First-principles data

r2SCAN run on transgranular (lattice) diffusion of Zr in fcc Cu (remark: this method missed its lab check) finished: relative stability of substitutional Zr (energy above the lowest-energy Zr state there) = 0.00 eV, energy of the Zr_Cu–V_Cu pair relative to the most stable Zr state there = 0.86 eV
r2SCAN run on Zr interface diffusion at the Rh(111) ∥ α-quartz SiO₂(0001) CSL interface (O-terminated), coincidence-site match of 13:4 surface cells, θ = 13.9°, SiO₂ strain -1.5%, -1.5% (remark: this method missed its lab check; an idealized interface) finished: relative stability of substitutional Zr (energy above the lowest-energy Zr state there) = 0.00 eV